Computed values

Compound & System & Method & Remark & Result \\
\hline
hydroxyl-terminated β-Ga2O3(010), 5.8 terminal OH and 5.8 bridging OH per nm² & reaction O-InEt2* + H2O → O-InEt(OH)* + C2H6 (co-reactant's ligand exchange; following O-H* + InEt3 → O-InEt2* + C2H6; the grafted In is bonded to one O and two OH of the surface), 1.37 nm² surface cell & r²SCAN+rVV10 & the saddle covers only a later part of the step & lower-bound estimate of the transition structure's imaginary frequency 1051 cm^-1 \\
Si(111), with one H on each top Si atom & etch step (*Si)3Si(OH) + H2O(g) + NH3(g) → (*Si)2Si(OH)2 + *SiH + NH3(g) (H2O breaking the Si-Si back bond, with NH3 as the proton's relay), 1.15 nm² cell & r²SCAN+rVV10 & the saddle covers only part of the step & TS imag. freq. (lower limit) 1147 cm^-1 \\
β-Si3N4(0001) with respective NH2 and NH surface densities of 6.0 and 6.0 nm⁻² & reaction N-Zr(NMe2)3* + NH3 + NH3 → N-Zr(NH2)(NMe2)2* + HNMe2 + NH3 (co-reactant's ligand exchange; following N-H* + Zr(NMe2)4 → N-Zr(NMe2)3* + HNMe2; the grafted Zr is bonded to one NH and one NH2 of the surface), 1.50 nm² supercell & r²SCAN+rVV10 & - & lower bound on the imaginary barrier frequency ω‡ 375 cm^-1 \\
fluorinated Ia-3 In2O3(111) carrying 10.1 F per square nanometre & etch step *InF3 + *O + HF(g) + H2O(g) → *InF3-F + *O-H + H2O(g) (HF splitting its H-F bond over InF3 and O, with H2O as the proton's relay), at a site with one In that starts bonded to O at 2.09, O at 2.17, O at 2.29, F at 2.11, F at 2.16 and F at 2.24 Å, 1.78 nm² cell & r²SCAN+rVV10 & the surface has many forms, and lower ones may exist; so low a frequency is only rough & TS imag. freq. (lower limit) 150 cm^-1 \\